First-principles data

gaseous TaCl3Br, name: bromotrichlorotantalum
functional: ωB97X-D3(BJ)
Hirshfeld charge on Ta: 0.51 e
Hirshfeld atomic charge of each Cl: -0.13 e
Hirshfeld charge on Br: -0.11 e
Hirshfeld spin density on Ta: 0.78
Hirshfeld spin density on each chlorine atom: 0.05
Hirshfeld spin density on Br: 0.06

W at the Σ3 (112)[1-10] symmetric tilt grain boundary of bcc Mo, one solute atom per 0.73 nm²
functional: RPBE
remark: only its sign in r2SCAN was checked against measurements
Rice-Wang change in cleavage work per impurity atom (negative when embrittling), impurity left in place on cleavage: 0.31 eV

α-cristobalite SiO2(101) (4.9 single silanols/nm²), ordered monolayer of the silanetriol C11H26O4Si (O-H* + R-Si(OH)3 → O-Si(OH)2R* + H2O, R = 11-hydroxyundecyl), 2.45 molecules per nm², 1 per cell
functional: r2SCAN+rVV10 on rev-vdW-DF2 geometries
remark: not checked against measurements; the silanes aren't cross-linked
ΔE_rxn per molecule (vs uncoated surface + gas, negative if favourable): -1.63 eV

low-density a-InGaZnO4 (ρ = 5.53 g/cm³), In atom (neighbours O at 2.08, 2.15, 2.25 and 2.30 Å; nearest metal Zn at 2.91 Å; 3.59 Å from the defect) with the most spin in its sphere at an O vacancy holding one H (charge 0; as H on metal; the missing O was bonded to 2 In and 1 Ga; nearest metals Ga at 1.7 Å, In at 2.6 Å, Ga at 2.9 Å, Zn at 3.2 Å and Ga at 3.5 Å)
functional: r2SCAN meta-GGA
remark: a learned potential made the glass; it may ionize in a larger cell; this form is never the stable one in HSE06
s-channel spin population in the atom's projector augmented-wave sphere: 0.144 electrons
p-projected spin density integrated over the atomic PAW sphere: 0.046 electrons
net spin of d character in the atom's projector augmented-wave sphere: -0.002 electrons